Calculated properties

Task: estimate the DFT (r2SCAN) result for an O atom (bonded to 1 Ga and 2 Zn; 3.26 Å from the defect) at an O vacancy (charge +2; the missing O was bonded to 1 Ga and 2 Zn; nearest metals Zn at 1.9 Å, Ga at 2.1 Å, Zn at 2.6 Å, Zn at 2.8 Å and Zn at 3.3 Å) in amorphous InGaZnO4 (remark: such values missed their lab check; a learned potential made the glass).
Answer: quadrupole coupling C_Q of ¹⁷O 4.64 MHz and field-gradient asymmetry η 0.20